## UCr$_{2}$Al$_{20}$ (Fd$\bar{3}$m, cubic)
DFT-r2SCAN results
U-site μ$_{spin}$ magnitude (incl. SOC): 1.93 Bohr magnetons
Cr-site μ$_{spin}$ magnitude (incl. SOC): 1.84 Bohr magnetons
net μ$_{spin}$ (SOC): 5.65 μB per formula unit

## Sr2YNpS6 (P21/c)
r²SCAN+rVV10 results
Np-site μ$_{spin}$ magnitude (incl. SOC): 2.13 Bohr magnetons

## In2UTe3 (indium uranium telluride) (#12)
r²SCAN+rVV10 results
U-site μ$_{spin}$ magnitude (incl. SOC): 2.19 Bohr magnetons
net μ$_{spin}$ (SOC): 2.09 μB per formula unit

## TlSrTiCl6 (Cc)
r²SCAN+U+rVV10 results
Ti-site μ$_{spin}$ magnitude (incl. SOC): 0.83 Bohr magnetons
net μ$_{spin}$ (SOC): 1.00 μB per formula unit

## Na3Pb2US6 (C2/m)
DFT-r2SCAN results
U-site μ$_{spin}$ magnitude (incl. SOC): 1.10 Bohr magnetons

## PuTiF$_{7}$ (P2$_{1}$, monoclinic)
DFT-r2SCAN results
Pu-site μ$_{spin}$ magnitude (incl. SOC): 4.16 Bohr magnetons
net μ$_{spin}$ (SOC): 4.85 μB per formula unit

## Fe$_{5}$Ni$_{6}$Ir (Immm, orthorhombic)
DFT-r2SCAN results
Fe-site μ$_{spin}$ magnitude (incl. SOC): 3.01 Bohr magnetons
Ni-site μ$_{spin}$ magnitude (incl. SOC): 0.78 Bohr magnetons
Ir-site μ$_{spin}$ magnitude (incl. SOC): 0.68 Bohr magnetons
net μ$_{spin}$ (SOC): 19.45 μB per formula unit

## Am4CmN5 (I4/m)
DFT-r2SCAN results
Am-site μ$_{spin}$ magnitude (incl. SOC): 5.36 Bohr magnetons
absolute local spin moment on curium including SOC: 6.31 Bohr magnetons
N-site μ$_{spin}$ magnitude (incl. SOC): 0.30 Bohr magnetons
net μ$_{spin}$ (SOC): 30.16 μB per formula unit

## RbGaPaCl$_{6}$ (P$\bar{3}$1c, trigonal)
r²SCAN+rVV10 results
Pa-site μ$_{spin}$ magnitude (incl. SOC): 0.86 Bohr magnetons
net μ$_{spin}$ (SOC): 0.93 μB per formula unit

## Ta2VSe2S4 (Cm)
r²SCAN+rVV10 results
V-site μ$_{spin}$ magnitude (incl. SOC): 1.45 Bohr magnetons

## AgTeO$_{4}$ (P2$_{1}$/c, monoclinic)
DFT-r2SCAN results
Ag-site μ$_{spin}$ magnitude (incl. SOC): 0.37 Bohr magnetons

## Fr$_{2}$RbCrF$_{6}$ (Fm$\bar{3}$m, cubic)
r²SCAN+U results
Cr-site μ$_{spin}$ magnitude (incl. SOC): 2.42 Bohr magnetons
net μ$_{spin}$ (SOC): 3.00 μB per formula unit

## Na$_{2}$AgPuBr$_{8}$ (P2/m, monoclinic)
r²SCAN+rVV10 results
Ag-site μ$_{spin}$ magnitude (incl. SOC): 0.29 Bohr magnetons
Pu-site μ$_{spin}$ magnitude (incl. SOC): 3.81 Bohr magnetons
net μ$_{spin}$ (SOC): 0.94 μB per formula unit

## EuFe4Sb12 (Im-3)
DFT-r2SCAN results
Eu-site μ$_{spin}$ magnitude (incl. SOC): 6.85 Bohr magnetons
Fe-site μ$_{spin}$ magnitude (incl. SOC): 1.40 Bohr magnetons

## TaCoAl$_{2}$ (P4/mmm, tetragonal)
DFT-r2SCAN results
Co-site μ$_{spin}$ magnitude (incl. SOC): 0.78 Bohr magnetons

## MoNiPt$_{4}$ (P2/c, monoclinic)
DFT-r2SCAN results
Ni-site μ$_{spin}$ magnitude (incl. SOC): 0.98 Bohr magnetons

## MnCoIr$_{2}$ (I$\bar{4}$m2, tetragonal)
DFT-r2SCAN results
Mn-site μ$_{spin}$ magnitude (incl. SOC): 3.43 Bohr magnetons
Co-site μ$_{spin}$ magnitude (incl. SOC): 1.67 Bohr magnetons

## HgPaCl$_{4}$ (Imma, orthorhombic)
r²SCAN+rVV10 results
Pa-site μ$_{spin}$ magnitude (incl. SOC): 0.84 Bohr magnetons
net μ$_{spin}$ (SOC): 0.93 μB per formula unit

## PbCo(SO$_{4}$)$_{2}$ (C2/m, monoclinic)
r²SCAN+U results
Co-site μ$_{spin}$ magnitude (incl. SOC): 2.63 Bohr magnetons

## Co$_{2}$VTe$_{3}$ (P2$_{1}$/m, monoclinic)
r²SCAN+rVV10 results
V-site μ$_{spin}$ magnitude (incl. SOC): 1.35 Bohr magnetons

## FeOTe (Pmma)
r²SCAN+rVV10 results
Fe-site μ$_{spin}$ magnitude (incl. SOC): 3.41 Bohr magnetons

## MgZr2Au3 (P4/mmm)
DFT-r2SCAN results
Zr-site μ$_{spin}$ magnitude (incl. SOC): 0.46 Bohr magnetons

## Ag2PuCl6 (P21/c)
r²SCAN+rVV10 results
Pu-site μ$_{spin}$ magnitude (incl. SOC): 3.74 Bohr magnetons
net μ$_{spin}$ (SOC): 3.84 μB per formula unit

## SrAuF6 (P-1)
DFT-r2SCAN results
Au-site μ$_{spin}$ magnitude (incl. SOC): 0.38 Bohr magnetons